Simulation summary

PtCp adsorbed on Si-terminated PtSi(011) (axes b < a < c)
functional: r2SCAN+rVV10//rev-vdW-DF2
remark: the same calculation in rev-vdW-DF2 missed its lab check
energy of formation from Pt(s), CH₄(g) and H₂(g): 5.32 eV

CH₂(ads) on Ru(10-11)
functional: optB88-vdW//rev-vdW-DF2
remark: the same calculation in rev-vdW-DF2 missed its lab check
energy of formation from CH₄(g) and H₂(g): 0.31 eV

H(ads) on Mo(110) predosed with F to 10.7 atoms per nm², simulation cell of 1.12 nm² in the surface plane
functional: optB88-vdW//rev-vdW-DF2
remark: the same calculation in rev-vdW-DF2 missed its lab check on clean surfaces; the layer has a lower arrangement that the search missed
formation energy w.r.t. H₂ gas: -0.53 eV
E_ads − E_ads(clean surface), positive if weaker: 0.14 eV

peroxo species hosting self-trapped holes (charge state +2) in amorphous In-Ga-Zn-O (cation composition 10:1:1), within a few angstroms of a valence-band-edge oxygen atom, originally with indium neighbors at 2.04, 2.06 and 2.11 Å, Fermi energy at the conduction band edge, with respect to the perfect film
functional: DD-PBE0
remark: a learned potential made the glass; not checked against measurements, and a related check on crystals missed; one site in one model
formation energy in charge state +2: 2.71 eV

AlF₂ on Al/Rh-terminated RhAl(110)
functional: optB88-vdW//rev-vdW-DF2
remark: the same calculation in rev-vdW-DF2 missed its lab check
energy of formation from Al(s), HF(g) and H₂(g): -4.61 eV

interstitial H near the interface of SiO₂ with the polar 4H-SiC faces, (0001) and (000-1), 1.5 Å into the amorphous SiO2 from interface 2, the C face, (000-1), of 4H-SiC against SiO2, bonded to 2 O at charge +1, bonded to 1 O at charge -1, Fermi level at the VBM of 4H-SiC, against H2 molecules
functional: HISS
remark: one site in one model; the H stays a proton, with its electrons on the stack's own atoms; not checked against measurements
defect formation energy in charge state 0: 1.04 eV

CHC(ads) on Co(0001)
functional: optB88-vdW//rev-vdW-DF2
remark: the same calculation in rev-vdW-DF2 missed its lab check
energy of formation from CH₄(g) and H₂(g): 2.45 eV

SiF₂I on the Si-terminated C49-TiSi₂(021) surface (a < c < b)
functional: r2SCAN+rVV10//rev-vdW-DF2
remark: the same calculation in rev-vdW-DF2 missed its lab check; a pose with a barely broken bond is lower; some starts fell apart, so it may be short-lived
E_f (vs. HF(g), SiH₄(g), HI(g), H₂(g)): -4.23 eV

F interstitial in amorphous InGaZnO₄, fluoride site in the -1 state, F–cation distances 1.99 Å (Ga) and 2.32 Å (Zn), EF at the CB edge, ref. ½F₂
functional: HSE06 (relaxed in HSE06)
remark: a learned potential made the glass; not checked against measurements; one site in one model
formation energy in charge state -1: -3.27 eV

SiH2N(CH3)2 adsorbed on Si-terminated HfSi(210) (axes b < c < a)
functional: rev-vdW-DF2
remark: this method missed its lab check
E_f (vs. CH₄(g), NH₃(g), SiH₄(g), H₂(g)): -0.17 eV

CHOH adsorbed on Si-terminated NbSi2(10-12)
functional: r2SCAN+rVV10//rev-vdW-DF2
remark: the same calculation in rev-vdW-DF2 missed its lab check; the surface itself rearranges
reaction energy to form it from the gases CH₄, H₂O and H₂: 1.53 eV

CN adsorbate on TaSi₂(10-12), Si-terminated
functional: r2SCAN+rVV10//rev-vdW-DF2
remark: the same calculation in rev-vdW-DF2 missed its lab check; the surface itself rearranges
reaction energy to form it from the gases CH₄, NH₃ and H₂: 2.18 eV